YLuAl2O6 in R-3 was studied in DFT-HSE06, where its computed band gap E_g equals 6.28 eV.